Computed values

We ran HSE06 on Zr on Al's site next to interstitial H in wurtzite AlN (P63mc) (charge +1, spin 1/2, about Cs symmetry, nucleus: N with 4 Al at 1.89 to 1.90 Å, 2.29 Å from the atom with the most spin) (remark: this charge is never the stable one) and found that its spin-up minus spin-down p occupation in the atom's PAW sphere is 0.046 electrons.

When AlMe2(OiPr) adsorbed on hydroxylated β-Ga2O3(010), with 5.8 terminal OH and 5.8 bridging OH per nm² (coverage 0.73 per nm², intact) is calculated with r²SCAN+rVV10 (remark: a bond of the surface opens), the E_def,surf is 1.97 eV, the distortion energy of the adsorbate, E_dist,ads is 1.38 eV, the adsorbate-surface interaction energy relative to the deformed fragments is -5.57 eV and the non-local van der Waals contribution to the adsorption energy is -0.66 eV.

We ran PBEsol on the band of the Hf-H stretch of HfH bonded to four O (one mode per cell) at the reacting site after the step O-Hf(OMe)3* → O-HfH(OMe)2* + H2C=O (earlier: Hf(OMe)4 monomer binds at O-H and loses OMe as MeOH) on α-cristobalite SiO2(101) with 4.9 single silanols per nm² (1.6 nm² cell) (remark: another conformer than in r2SCAN+rVV10; the product may have lower forms) and found that its average length of the stretching bonds is 1.843 Å.

We ran RPBE on interphase-boundary diffusion of Si along coincidence-matched Rh(111)/Al-terminated α-Al₂O₃(0001) (matched at 3:1 surface cells, rotated by 30°, Al2O3 strained by -2.2% and -2.2%) (remark: the same calculation in r2SCAN missed its lab check; an idealized interface; the cell's two interfaces act on each other across the thin layer) and found that its energy difference between substitutional Si and the most stable state of Si there is 0.08 eV, its energy difference between the substitutional Si–vacancy pair on Rh sites and the most stable state of Si there is 0.97 eV and its energy of the Si interstitial/interstitialcy relative to the lowest-energy Si configuration there is 0.00 eV.

We ran HISS on a Ga vacancy near the amorphous Al₂O₃/amorphous InGaZnO₄ interface (2.2 Å into the amorphous InGaZnO4 from interface 1) (remark: one site in one model; a metastable level in HSE06; the glass itself may hold the carrier; an unsure charge correction; the same calculation in HSE06 missed its lab check) and found that its Et − Ev (-1/-2), a-InGaZnO₄ is 2.85 eV.

We ran r²SCAN with HSE06 band edges on interstitial Ar in InAl3As4 (P-43m) (an ordered alloy) (remark: the carriers may be the host's own; a lower state may be missing) and found that its ZPL (e⁻ capture at q = +2) is 1.64 eV, its relaxation energy E_rel (electron capture, initial charge +2) is 0.84 eV, its mean phonon energy Eph for capture of an electron by the +2 charge state is 18 meV, its lower bound on the Huang–Rhys factor S for electron capture in charge state +2 is 47.9, its classical barrier for electron capture by multiphonon emission at a center of charge +2 is 0.19 eV and its free-to-bound emission linewidth at 300 K (electron capture in charge state +2) is 0.50 eV.

When Al on Y's site next to Hf on Y's site in cubic Y2O3 (Ia-3) (charge +1, on the Y site with 6 O at 2.25 to 2.33 Å and the Y site with 6 O at 2.28 Å, atom: Al with 4 O at 1.81 to 1.91 Å, part of the defect) is calculated with r²SCAN ΔSCF (remark: such values missed their lab check, which had only other elements), the ΔEB(Al 2p) relative to Al_Y (q = 0) is 0.40 eV, the initial-state component of the Al 2p XPS chemical shift, referenced to aluminum substituting for yttrium in the 0 charge state is 0.39 eV and the final-state screening term in ΔEB(Al 2p) relative to Al_Y(q = 0) is 0.01 eV.

When the post-reaction complex for the gas-phase ligand metathesis WHCl₅ + AlH₃ → WH₂Cl₄ + AlH₂Cl (singlet) is calculated with ωB97X-D3(BJ), the d(W–Cl) for the bond broken by the reaction is 2.56 Å, the Mayer bond order for the tungsten–chlorine bond that undergoes cleavage in the reaction is 0.50, the d(Al–H) for the bond broken by the reaction is 2.58 Å, the Mayer bond order for the aluminum–hydrogen bond that undergoes cleavage in the reaction is 0.00, the separation of the tungsten and hydrogen atoms between which the reaction forms a bond is 1.68 Å and the Mayer bond order for the tungsten–hydrogen bond established in the course of the reaction is 0.79.